crystal & space group & functional & alloy formation enthalpy from the R-3m parent compounds CsCl$_{3}$ and CsI$_{3}$ [meV/atom] \\
\hline
cesium dichloroiodide & R-3m & DFT-HSE06 & -185.3 \\
CsI$_{2}$Cl & R-3m & RPA@r2SCAN & 131.9 \\